DFT results

LDA run on rhombohedral ordered Al0.5Ga1.5O3 (space group R3), +3% biaxial strain parallel to (0001), zero out-of-plane strain finished: mh* (harmonic average over directions) = 1.590 m_0
PBEsol run on trigonal RbLiPbF6 (space group P312) (remark: doubtful) finished: mh* (harmonic average over directions) = 8.436 m_0
LDA run on orthorhombic CdH2F4 (space group Fddd) (remark: doubtful) finished: mh* (harmonic average over directions) = 6.403 m_0
SCAN+rVV10 run on monoclinic C3H8ClNO4 (space group P2_1/c), external pressure of 3 GPa (remark: doubtful) finished: mh* (harmonic average over directions) = 3.397 m_0
r2SCAN run on tetragonal K3SiF7 (space group P4/mbm) (remark: doubtful) finished: mh* (harmonic average over directions) = 5.899 m_0
BLYP+D3(BJ) run on orthorhombic C6H2Br2N2O (space group P2_12_12_1), external pressure of 3 GPa (remark: doubtful) finished: mh* (harmonic average over directions) = 5.334 m_0
MS0 run on Ca4H6BrCl (space group C2/m), +3% uniaxial strain along [010], other dimensions held finished: mh* (harmonic average over directions) = 0.318 m_0
TASK run on tetragonal ordered BeS0.5Se0.5 (space group I-42d), (100) biaxial strain, ε = -2% finished: mh* (harmonic average over directions) = 0.483 m_0